rhombohedral InGaAl2P4 in R3m was studied in GGA-PBEsol, where its lowest optical phonon at the zone centre (negative if imaginary) equals 56.11 cm⁻¹, its mean lattice thermal conductivity at 300 K equals 26.90 W/(m K), its lattice thermal conductivity across the c axis at 300 K equals 33.65 W/(m K) and its mean lattice thermal conductivity at 300 K with a single isotope of each element equals 27.17 W/(m K).